Simulation summary

The (010) surface plane of orthorhombic Al₂SnS₄ (space group Cccm, No. 66) was studied in RPBE (remark: relaxed again to a volume 9% larger than its try's), where its adsorption energy of H by RPBE equals 1.39 eV.

Within RPBE, the (101̄0) surface plane of MAX-phase Zr₂InN is found to have an adsorption energy of H by RPBE of -0.57 eV.

Within RPBE, the (10-12) surface of Mg2Cu3Ge (space group P63/mmc) is found to have an adsorption energy of H by RPBE of -0.154 eV.

Within RPBE, the (01-12) surface of PtB (space group R-3m) is found to have an adsorption energy of H by RPBE of -0.45 eV.

Within RPBE, the (100) surface plane of monoclinic Zr₂Ta₃Si₄ (space group P2₁/c, No. 14) (slab: large) is found to have an adsorption energy of H by RPBE of -0.54 eV.

Within RPBE, the (111) surface plane of cubic Ce₄Rh₁₂Si (space group Im3̄m, No. 229) is found to have an adsorption energy of H by RPBE of -0.70 eV, an adsorption energy of CO by RPBE of -2.283 eV and an adsorption energy of H less that of CO by RPBE of 1.58 eV.

The (112̄1) surface plane of hexagonal GdRhIn (space group P6̄2m, No. 189) was studied in RPBE, where its adsorption energy of H by RPBE equals -0.32 eV, its adsorption energy of CH3 by RPBE equals 0.72 eV and its adsorption energy of H less that of CH3 by RPBE equals -1.05 eV.

The (210) surface plane of orthorhombic CeAuZn (space group Pnma, No. 62) was studied in RPBE, where its adsorption energy of H by RPBE equals -0.36 eV, its adsorption energy of OH by RPBE equals -1.36 eV and its adsorption energy of H less that of OH by RPBE equals 1.00 eV.

The (001) surface of Ac5SnTe4 (space group I4/m) was studied in RPBE, where its adsorption energy of H by RPBE equals 0.26 eV, its adsorption energy of OH by RPBE equals -1.34 eV and its adsorption energy of H less that of OH by RPBE equals 1.60 eV.

The (011) surface of BaTeS3 (space group Pnma) was studied in RPBE (remark: relaxed again to a volume 12% larger than its try's), where its adsorption energy of H by RPBE equals 0.51 eV.

Within RPBE, the (101̄2) surface plane of hexagonal LaHgGa (space group P6₃mc, No. 186) is found to have an adsorption energy of H by RPBE of -0.465 eV, an adsorption energy of CO by RPBE of -0.87 eV and an adsorption energy of H less that of CO by RPBE of 0.40 eV.

Within RPBE, the (0001) surface plane of rhombohedral Pt₃Se₄ (space group R3̄m, No. 166) is found to have an adsorption energy of H by RPBE of 0.49 eV, an adsorption energy of OOH by RPBE of 4.476 eV and an adsorption energy of H less that of OOH by RPBE of -3.99 eV.

The (0001) surface plane of trigonal KGdCu₂P₂ (space group P3̄m1, No. 164) was studied in RPBE, where its adsorption energy of H by RPBE equals 0.35 eV, its adsorption energy of S by RPBE equals -0.40 eV and its adsorption energy of H less that of S by RPBE equals 0.75 eV.

The (131) surface plane of orthorhombic MnFeB₃ (space group Cmcm, No. 63) was studied in RPBE, where its adsorption energy of H by RPBE equals -0.40 eV, its adsorption energy of CH3 by RPBE equals 0.34 eV and its adsorption energy of H less that of CH3 by RPBE equals -0.74 eV.

The (001) surface plane of monoclinic FeSiB (space group C2/m, No. 12) (slab: large) was studied in RPBE, where its adsorption energy of H by RPBE equals -0.459 eV.

Within RPBE, the (001) surface of LaFeSi (space group P4/nmm) is found to have an adsorption energy of H by RPBE of -0.19 eV, an adsorption energy of NH2 by RPBE of -0.50 eV and an adsorption energy of H less that of NH2 by RPBE of 0.31 eV.

The (010) surface of BaMg5Ga3 (space group Cmcm) was studied in RPBE, where its adsorption energy of H by RPBE equals 0.00 eV, its adsorption energy of O by RPBE equals -0.84 eV and its adsorption energy of H less that of O by RPBE equals 0.84 eV.

Within RPBE, the (0001) surface of KPd3Hg2 (space group P6/mmm) (remark: relaxed again to a volume 9% larger than its try's) is found to have an adsorption energy of H by RPBE of -0.60 eV.

Within RPBE, the (012) surface plane of monoclinic Fe₃CoB₄ (space group Pm, No. 6) is found to have an adsorption energy of H by RPBE of -0.252 eV, an adsorption energy of CO by RPBE of -1.32 eV and an adsorption energy of H less that of CO by RPBE of 1.06 eV.

The (102̄) surface plane of monoclinic SrSb₂ (space group P2₁/m, No. 11) was studied in RPBE, where its adsorption energy of H by RPBE equals 0.24 eV, its adsorption energy of OH by RPBE equals -1.18 eV and its adsorption energy of H less that of OH by RPBE equals 1.43 eV.

Within RPBE, the (10-11) surface of TiO (space group P-62m) is found to have an adsorption energy of H by RPBE of -0.755 eV.

The (101̄1) surface plane of rhombohedral Ba₃Co₁₀O₁₇ (space group R3̄m, No. 166) (slab: large) was studied in RPBE, where its adsorption energy of H by RPBE equals -1.20 eV.

Within RPBE, the (131) surface plane of orthorhombic PrCuGe₂ (space group Cmcm, No. 63) is found to have an adsorption energy of H by RPBE of 0.21 eV, an adsorption energy of OH by RPBE of -0.51 eV and an adsorption energy of H less that of OH by RPBE of 0.72 eV.

MgAg3Al (space group P21/c) was studied in RPBE, where its adsorption energy of H by RPBE equals 0.23 eV.